With r2SCAN+rVV10, we obtain for the band of the Si-B stretch of BH2 bonded to two Si (mixed with the wag of BH2 bonded to two Si; motion of the slab's own bonds; the higher in wavenumber of 2 such; one mode per cell) at the reacting site after the step BH3(g) + H* → BH2* + H2(g) (at a surface Si atom) on Si(001)-(2×1) surface covered with adsorbed hydrogen (2.4 nm² cell) (remark: the product may have lower forms) a bond length averaged over the stretching bonds of 1.926 Å, a Cartesian IFC between the bonded atoms in the bond direction of 13.0 eV/Å² and a share of the assigned vibration in the band of 47 %.